DFT results

DFT (r2SCAN) predicts that Rh5Ni (P-3m1) has a DOS near E_F (about ±0.2 eV) of 1.214 states/eV per atom, a spin polarization P close to the Fermi level of -9.93 % and a largest local magnetic moment (spin contribution) of 0.904 μ_B. DFT-LDA gives Mn5Pb2Al (I4/mmm) a DOS near E_F (about ±0.2 eV) of 1.194 states/eV per atom, a spin polarization P close to the Fermi level of -26.30 % and a largest local magnetic moment (spin contribution) of 2.516 μ_B. DFT (r2SCAN) predicts that tetragonal TaNbSn4 (I422, No. 97) (biaxially strained by +1.5% in the (110) plane) has a DOS near E_F (about ±0.2 eV) of 0.568 states/eV per atom, a strain energy per atom of 7.203 meV atom⁻¹ and a direction-averaged in-plane stress σ_ip (positive for tension) of 3.262 GPa. OFR2 predicts that tetragonal Ag8Ga (I4/mmm, No. 139) has a DOS near E_F (about ±0.2 eV) of 0.304 states/eV per atom. r2SCAN+rVV10 gives hexagonal CdSiN2 (P-6m2, No. 187) a DOS near E_F (about ±0.2 eV) of 0.480 states/eV per atom and a ⟨v_F⟩ of 3.974 10⁵ m/s. BEEF-vdW predicts that rhombohedral GeSn8C (R3m, No. 160) (external pressure of 1 GPa) has a DOS near E_F (about ±0.2 eV) of 0.220 states/eV per atom. WC gives tetragonal VPd7 (I4/mmm, No. 139) a DOS near E_F (about ±0.2 eV) of 0.936 states/eV per atom. DFT (r2SCAN) predicts that rhombohedral Ti2CoCuAl4 (R-3m, No. 166) (biaxially strained by -1% in the (11-20) plane) has a DOS near E_F (about ±0.2 eV) of 0.719 states/eV per atom, a strain energy per atom of 1.132 meV atom⁻¹ and a direction-averaged in-plane stress σ_ip (positive for tension) of -1.452 GPa. LAK gives tetragonal CaCoGe (P4/nmm, No. 129) (external pressure of 9 GPa) a DOS near E_F (about ±0.2 eV) of 0.482 states/eV per atom. DFT (PBEsol) gives tetragonal AlMnNi2C (P4/mmm, No. 123) a DOS near E_F (about ±0.2 eV) of 0.334 states/eV per atom, a spin polarization P close to the Fermi level of -0.82 %, a modulus of rigidity (Hill average) of 121.2 GPa, a Young's modulus (Voigt–Reuss–Hill average) of 310.4 GPa, a C11 of 448.6 GPa and a C12 of 124.3 GPa. optB88-vdW gives monoclinic Ba2MgAgAl4 (C2/m, No. 12) (+1.6% [010] uniaxial strain) a DOS near E_F (about ±0.2 eV) of 0.699 states/eV per atom. rVV10 predicts that CaAuSb (P63mc) (+2.4% biaxial strain in the (10-10) plane, other dimensions held) has a DOS near E_F (about ±0.2 eV) of 0.072 states/eV per atom. DFT (r2SCAN) predicts that trigonal MgIr2Sn2 (P-3m1, No. 164) has a DOS near E_F (about ±0.2 eV) of 0.376 states/eV per atom, a modulus of rigidity (Hill average) of 58.71 GPa, a Young's modulus (Voigt–Reuss–Hill average) of 154.6 GPa, a C11 of 202.5 GPa, a C12 of 98.33 GPa and a C13 of 95.53 GPa. DFT (PBEsol) gives ZrTiIr6 (Fm-3m) (+1.6% uniaxial strain along [001], other dimensions held) a DOS near E_F (about ±0.2 eV) of 0.738 states/eV per atom, a strain energy per atom of 4.933 meV atom⁻¹ and a uniaxial stress (tension positive) of 6.892 GPa. vdW-DF3-opt1 predicts that Pd2Si (Fm-3m) has a DOS near E_F (about ±0.2 eV) of 0.591 states/eV per atom and a ⟨v_F⟩ of 5.603 10⁵ m/s. hybrid DFT (HSE06) gives SnTe (Pm-3m) (at 2 GPa) a DOS near E_F (about ±0.2 eV) of 0.580 states/eV per atom and a ⟨v_F⟩ of 9.160 10⁵ m/s.